Computed values

Within r2SCAN+rVV10, Fm3̄m Au(110) on top of Pm3̄m CoGa(110) is found to have an ideal work of separation (W_sep) of 2.88 J/m2, a shortest interatomic distance across the interface of 2.64 angstrom and a ΔΦ (film relative to the substrate) of 0.0489 eV.

Cmcm CaAg(010) on F-43m BP(110) was studied in r2SCAN+rVV10 (remark: this method failed a lab check: work of separation), where its ideal work of separation (W_sep) equals 1.70 J/m2.